First-principles data

ferroelectric o-phase (Pca21) Hf$_{0.5}$Zr$_{0.5}$O$_2$ (001) layer between two grounded Ta-terminated TaN (111) contacts, t = 8 cation layers, ordered alloy, B1 TaN strain-matched to the film, abrupt monodomain model, P = 0 for cubic fluorite, 1/2 excess F per outermost cation at the top interface, P pointing from bottom to top by PBEsol on r2SCAN+rVV10 geometries (remark: not checked against measurements; an electrode reconstructed; an electrode reconstructed in the reference capacitor) -> Φ$_n$(top interface) − Φ$_n$(stoichiometric top interface) -0.87 eV
rearranged form of amorphous Si3N4 with NH2 and NH, one impact of a neutral 25 eV H atom, incident along the normal, on a line that passes 1.12 Å from N 4.2 Å below the top and 0.41 Å from Si 5.2 Å below the top, slab at 0 K, at the moment of the greatest force on the projectile by DFT-r2SCAN (remark: not checked against measurements; one trajectory, not a mean; a learned potential made the glass) -> P.E. w.r.t. the resting slab and a non-interacting projectile 18.14 eV
parallel-aligned GaSe homobilayer halfway along the AbbA BccB to AbbA CaaC switching pathway, out-of-plane pressure of 1 GPa, stacking labeled bottom to top, anions in uppercase by DFT (LDA) (remark: not checked against measurements) -> E − E(AbbA BccB), or H − H(AbbA BccB) 24.52 meV per unit cell, interlayer spacing d (between the facing atomic planes) 3.064 Å
Si$_4$O$_5$N$_2$ on (001)-oriented Si, Si atom (bonded to 3 O at 1.59 to 1.73 Å and 1 N at 1.68 Å; 1.8 Å from the defect's centre; 1.4 Å into the amorphous Si4O5N2 from the interface) at an N vacancy (charge +1; 1.9 Å into the amorphous Si4O5N2 from the interface) in a stack by r2SCAN ΔSCF on HSE06 geometries (remark: atoms' shifts narrowly missed their lab check; one small model of the interface; atoms move off their sites; the frozen core made Si's shifts 12% too large in test molecules) -> Si 2p binding energy shift with respect to the same atom without the defect 1.47 eV